Calculated properties

BiAgCa (P4/nmm, no. 129)
functional: r²SCAN
density of states N(E) averaged over approximately E_F ± 0.2 eV: 0.058 states/eV per atom

CoPd5Mn2 (P3m1, no. 156)
functional: r²SCAN
density of states N(E) averaged over approximately E_F ± 0.2 eV: 0.576 states/eV per atom
spin polarization P close to the Fermi level: -28.39 %
largest atomic spin magnetic moment: 4.065 μB

NiAs-type VS, at 10 gigapascals
functional: r²SCAN
density of states N(E) averaged over approximately E_F ± 0.2 eV: 0.666 states/eV per atom
average v_F: 3.962 10⁵ m/s

Pd5NiSi3 (I-4m2, no. 119), uniaxial [100] strain of -1.5%, laterally clamped
functional: r²SCAN
density of states N(E) averaged over approximately E_F ± 0.2 eV: 0.469 states/eV per atom
total energy per atom referenced to zero strain: 2.818 meV per atom
uniaxial normal stress (compression negative): -3.921 GPa

YLaP2 (R-3m, no. 166)
functional: rMS-RPBEl
density of states N(E) averaged over approximately E_F ± 0.2 eV: 0.069 states/eV per atom

Cu3IrSc4 (P4/mmm, no. 123)
functional: PBEsol+SOC
density of states N(E) averaged over approximately E_F ± 0.2 eV: 0.757 states/eV per atom

SnTi3 (Pm-3m, no. 221), biaxial ε_∥ = +2.4%, (110) plane
functional: WC
density of states N(E) averaged over approximately E_F ± 0.2 eV: 1.547 states/eV per atom
average v_F: 1.754 10⁵ m/s

Al2FeTi4O (P-3m1, no. 164)
functional: PBEsol
density of states N(E) averaged over approximately E_F ± 0.2 eV: 0.672 states/eV per atom
largest atomic spin magnetic moment: 0.196 μB
spin polarization P close to the Fermi level: -2.43 %

AgOsTaO6 (P312, no. 149), biaxial ε_∥ = +1%, (0001) plane
functional: OFR2
density of states N(E) averaged over approximately E_F ± 0.2 eV: 0.349 states/eV per atom
spin polarization P close to the Fermi level: 64.77 %
largest atomic spin magnetic moment: 1.364 μB

CuRu2Zr3 (P4/mmm, no. 123)
functional: r²SCAN
density of states N(E) averaged over approximately E_F ± 0.2 eV: 0.567 states/eV per atom

AlFe6Si (P4/mmm, no. 123)
functional: LDA
density of states N(E) averaged over approximately E_F ± 0.2 eV: 0.619 states/eV per atom
spin polarization P close to the Fermi level: -62.33 %
largest atomic spin magnetic moment: 2.296 μB

Ag5Pt3 (Cmmm, no. 65), applied [100]–[010] shear of +2.25%
functional: r2SCAN+SOC
density of states N(E) averaged over approximately E_F ± 0.2 eV: 0.465 states/eV per atom

CdPd (Pm-3m, no. 221)
functional: LDA
density of states N(E) averaged over approximately E_F ± 0.2 eV: 0.393 states/eV per atom
elastic modulus C11: 145.1 GPa
elastic modulus C12: 158.2 GPa
elastic modulus C44: 85.32 GPa

Pd4Lu (I4/m, no. 87)
functional: BEEF-vdW
density of states N(E) averaged over approximately E_F ± 0.2 eV: 0.438 states/eV per atom

B2 AlPd (Pm-3m, no. 221), biaxial ε_∥ = -0.8%, (001) plane
functional: LDA
density of states N(E) averaged over approximately E_F ± 0.2 eV: 0.311 states/eV per atom
average v_F: 10.51 10⁵ m/s

W2NbGe2Si4 (Fmm2, no. 42)
functional: PBEsol
density of states N(E) averaged over approximately E_F ± 0.2 eV: 0.284 states/eV per atom
arithmetic mean of the Voigt and Reuss shear moduli: 160.0 GPa
Hill Young's modulus E_H: 380.1 GPa
Hill-averaged Poisson ratio: 0.187
longitudinal sound speed in the polycrystalline material: 6.679 km s⁻¹
polycrystalline transverse sound velocity: 4.143 km s⁻¹

Zr3S3Se2Te (Cm, no. 8), biaxial ε_∥ = -1.5%, (001) plane
functional: rev-vdW-DF2
density of states N(E) averaged over approximately E_F ± 0.2 eV: 0.184 states/eV per atom
total energy per atom referenced to zero strain: 4.267 meV per atom
average of the two in-plane principal stresses (tension taken as positive): -1.739 GPa

Zn2Ni2Co2ZrHf (P-4m2, no. 115)
functional: HSE06
density of states N(E) averaged over approximately E_F ± 0.2 eV: 0.467 states/eV per atom

InTi2N MAX phase, -0.8% [1-100] uniaxial strain
functional: r²SCAN
density of states N(E) averaged over approximately E_F ± 0.2 eV: 0.513 states/eV per atom
total energy per atom referenced to zero strain: 0.663 meV per atom
uniaxial normal stress (compression negative): -1.867 GPa

MoInN2 (R-3m, no. 166)
functional: vdW-DF-cx
density of states N(E) averaged over approximately E_F ± 0.2 eV: 0.626 states/eV per atom
average v_F: 3.705 10⁵ m/s

TaAlGe (I4mm)
functional: r²SCAN
density of states N(E) averaged over approximately E_F ± 0.2 eV: 0.740 states/eV per atom
average v_F: 3.936 10⁵ m/s

MoNb5 (P4/mmm, no. 123), applied [001]–[110] shear of +5.4%
functional: OFR2
density of states N(E) averaged over approximately E_F ± 0.2 eV: 1.165 states/eV per atom
total energy per atom referenced to zero strain: 4.462 meV per atom
shear stress σ_s: 1.585 GPa

Bi3InSe2Te4 (Imm2, no. 44)
functional: MS-PBEl
density of states N(E) averaged over approximately E_F ± 0.2 eV: 0.519 states/eV per atom

Ni2PdSi2 (I4/mmm, no. 139)
functional: rSCAN
density of states N(E) averaged over approximately E_F ± 0.2 eV: 0.562 states/eV per atom

InAuNiPd (Pmmm, no. 47)
functional: vdW-DF-cx
density of states N(E) averaged over approximately E_F ± 0.2 eV: 0.268 states/eV per atom

CoPt2Cu3 (Pmmm), +1.5% biaxial strain in the (001) plane
functional: HSE06
density of states N(E) averaged over approximately E_F ± 0.2 eV: 0.272 states/eV per atom
spin polarization P close to the Fermi level: -13.82 %
largest atomic spin magnetic moment: 2.421 μB

Pb2AuPt (P-3m1, no. 164)
functional: LDA
density of states N(E) averaged over approximately E_F ± 0.2 eV: 0.457 states/eV per atom
average v_F: 8.353 10⁵ m/s

Al2Co (I4/mmm, no. 139)
functional: HSE06
remark: doubtful: a missing or small moment may come from starting with too little spin, or none
density of states N(E) averaged over approximately E_F ± 0.2 eV: 0.312 states/eV per atom
average v_F: 4.929 10⁵ m/s

GaMn3Hf2 (R-3m, no. 166)
functional: PBEsol
density of states N(E) averaged over approximately E_F ± 0.2 eV: 0.949 states/eV per atom

In3NiMn2 (P4/mmm, no. 123)
functional: LDA
density of states N(E) averaged over approximately E_F ± 0.2 eV: 0.663 states/eV per atom
spin polarization P close to the Fermi level: -7.14 %
largest atomic spin magnetic moment: 2.740 μB

WB4 (Immm, no. 71), applied [100]–[010] shear of +1.12%
functional: HSE06
density of states N(E) averaged over approximately E_F ± 0.2 eV: 0.063 states/eV per atom
total energy per atom referenced to zero strain: 1.020 meV per atom
shear stress σ_s: 3.472 GPa

CuFeSr2P2 (P-6m2, no. 187)
functional: WC
remark: not the ground state
density of states N(E) averaged over approximately E_F ± 0.2 eV: 0.709 states/eV per atom
spin polarization P close to the Fermi level: -75.92 %
largest atomic spin magnetic moment: 2.363 μB